MoOCl4 on Cl-precovered Mo(110) (5.3 Cl/nm²), slab area 1.12 × 10⁻¹⁴ cm² per cell / RPBE//rev-vdW-DF2 (remark: the same calculation in rev-vdW-DF2 missed its lab check on clean surfaces; the layer rearranges into a higher form than its reference, and a lower one may exist; it may split as it lands) / E_ad (negative = bound) -1.92 eV
a-InGaZnO4 at a low density of 5.53 g/cm³, Ga atom (with a share of the trapped electrons; neighbours O at 1.86, 1.87 and 1.94 Å; nearest metal In at 2.76 Å; 1.69 Å from the defect) at an O vacancy (charge 0; the missing O was bonded to 2 In and 2 Ga; nearest metals Ga at 1.7 Å, In at 1.8 Å, In at 2.4 Å, Ga at 2.5 Å and In at 3.3 Å) / HSE06 on r²SCAN geometries (remark: such values missed their lab check; a learned potential made the glass) / quadrupole interaction constant C_Q of the ⁷¹Ga nucleus -15.8 MHz / EFG tensor asymmetry 0.63
bare W(110), reaction ZrCl4 → ZrCl3* + Cl* at a full inhibitor layer of (dimethylamino)trimethylsilane (bound by SiMe3(NMe2) → SiC5H14N* + ½ H2; 2.0 per nm²), less one molecule per cell,, 1.48 nm² cell, gas at 10 Pa / transition-state theory on optB88-vdW//r²SCAN+rVV10 (remark: not checked against measurements; with estimated vibrations) / Arrhenius activation energy for reaction from the adsorbed state (250 °C) 0.41 eV / base-10 logarithm of the unimolecular rate constant from the adsorbed state in s⁻¹ at 250 °C 9.1 / log10(k_rev/s⁻¹) at 250 °C 12.6 / log10 of the forward turnover frequency in s⁻¹ at 250 °C, neglecting the reverse reaction 4.2
clean amorphous Al2O3 surface, surface O atom (bonded to 2 Al, and to O of the adsorbate; level with the adsorbate-free surface's top heavy atom) beside adsorbed atomic O, 0.90 nm⁻² coverage / PBEsol ΔSCF on r²SCAN+rVV10 geometries (remark: one small patch, and a learned potential made the glass; less sure, as electrons probably drifted into a level that the hole pulls down) / O 1s BE (vs. E_vac of the adsorbate-free surface, one-point calibration to experiment) 538.25 eV / O 1s BE shift from the substrate signal 1.36 eV
amorphous SiO2 with 4.1 OH per nm², reaction O-H* + AlMe2(OiPr) → O-AlMe(OiPr)* + CH4 (AlMe2(OiPr) = isopropoxodimethylaluminium), 1.45 nm² cell / optB88-vdW//r²SCAN+rVV10 (remark: not checked against measurements; one patch of a glass that a learned potential made; the gaseous product is hardly bound there; the slab has a lower form) / E(adsorbed products) − E(separated reactants) -2.40 eV
monoclinic hafnium oxide, Ni_Hf center, spin state with total moment 2 μB for defect charge 0 and 1 μB for defect charge -1 / DD-r²SCAN (remark: the spin is unsure; a lower electronic state was found; the host also self-traps holes; such values missed their lab check) / vertical emission energy for radiative hole capture at charge state -1 0.21 eV / vertical photoionisation energy for hole release from charge state 0 2.92 eV
rutile TiO2 with 1 N for O and 1 interstitial H in 16 formula units, lowest arrangement found, stress-free, space group Cm, the ideal rutile cell's axes a ≤ b / DFT (PBEsol) (remark: not checked against measurements; the rutile cell can't hold a distortion that may lower it; the cell is polar, so this may be a frozen ferroelectric's response; undoped rutile TiO2 comes out much too soft; includes local shifts around the defects) / ionic polarization calculated from formal charges 11.1 μC/cm2
gaseous AsO2(OH), name: hydroxodioxoarsenic / B2GP-PLYP-D3(BJ)//ωB97X-D3(BJ) (remark: not checked against measurements) / vertical ionization energy 12.20 eV / adiabatic ionization potential 11.59 eV / vertical EA 0.86 eV / EA_adiab 2.32 eV / vertical photodetachment energy of the anion 3.34 eV
clean copper (111) surface, reaction HfCp(NMe2)3 → C11H22HfN3* + H* (by C-H scission; HfCp(NMe2)3 = (cyclopentadienyl)tris(dimethylamido)hafnium) at a full inhibitor layer of acetic acid (bound by AcOH → C2H3O2* + ½ H2; 6.7 per nm²), less one molecule per cell,, 1.48 nm² of surface per supercell / r²SCAN+rVV10 (remark: an unconfirmed saddle) / transition-state C–H distance (reacting atoms) 1.85 angstrom / transition-state H–Cu distance (reacting atoms) 1.88 angstrom / transition-state C–Cu distance (reacting atoms) 3.16 angstrom
clean (110) surface of NiAl, F atom (bonded to W; F-W 1.88 Å) of intact adsorbed WF6, 1.08 nm⁻² coverage / r²SCAN+rVV10 (remark: partly dissociated, with a bond stretched by over 18%; may be in another magnetic state; at best metastable, as a reacted form is lower) / height above the topmost non-hydrogen atom of the adsorbate-free surface 3.7 angstrom
(-111)-oriented monoclinic ZrO2 after surface hydroxylation (4.5 × 10¹⁴ OH/cm² in bridging sites), surface O atom (bonded to Zr, and to Zr of the adsorbate; 0.3 Å above the adsorbate-free surface's top heavy atom) beside the adsorbed product of the step (O)2Zr(C5H5)(NMe2)* + H2O → (O)2Zr(C5H5)(OH)* + HNMe2 (earlier: ZrCp(NMe2)3 binds at O-H and loses NMe2 as HNMe2, then the grafted group loses NMe2 as HNMe2 to another O-H), 0.75 nm⁻² coverage / r²SCAN on r²SCAN+rVV10 geometries (remark: the product may have lower forms) / net Bader charge of the oxygen atom in the ground state -1.22 e / atoms-in-molecules (AIM) charge on O with the core vacancy present and its charge counted -0.76 e
Al adatom on Co(0001) / optB88-vdW//rev-vdW-DF2 (remark: the same calculation in rev-vdW-DF2 missed its lab check) / formation energy, Al(s) reference -0.41 eV